r2SCAN + SOC run on strontium pyrotantalate [Cmcm], p-type carriers finished: thermoelectric power at 900 K and a carrier density of 1e+18 cm⁻³ = 813 uV/K, thermoelectric power at 900 K and a carrier density of 1e+19 cm⁻³ = 615 uV/K, thermoelectric power at 900 K and a carrier density of 1e+20 cm⁻³ = 417 uV/K, thermoelectric power at 900 K and a carrier density of 1e+21 cm⁻³ = 224 uV/K
HSE06 + SOC run on B1 strontium selenide, electron carriers finished: thermoelectric power at 900 K and a carrier density of 1e+18 cm⁻³ = -629 uV/K, thermoelectric power at 900 K and a carrier density of 1e+19 cm⁻³ = -431 uV/K, thermoelectric power at 900 K and a carrier density of 1e+20 cm⁻³ = -239 uV/K, thermoelectric power at 900 K and a carrier density of 1e+21 cm⁻³ = -83 uV/K
HSE06 + SOC run on Rb2ZnH4 [Pnma], electron carriers finished: thermoelectric power at 900 K and a carrier density of 1e+18 cm⁻³ = -702 uV/K, thermoelectric power at 900 K and a carrier density of 1e+19 cm⁻³ = -504 uV/K, thermoelectric power at 900 K and a carrier density of 1e+20 cm⁻³ = -307 uV/K, thermoelectric power at 900 K and a carrier density of 1e+21 cm⁻³ = -120 uV/K
HSE run on zircon-type dysprosium arsenate, electron carriers finished: thermoelectric power at 900 K and a carrier density of 1e+18 cm⁻³ = -534 uV/K, thermoelectric power at 900 K and a carrier density of 1e+19 cm⁻³ = -337 uV/K, thermoelectric power at 900 K and a carrier density of 1e+20 cm⁻³ = -156 uV/K